{"formula": "Hf2ReMn3", "sg": "R-3m", "xc": "GGA-PBEsol", "formation enthalpy [eV per atom]": -0.33}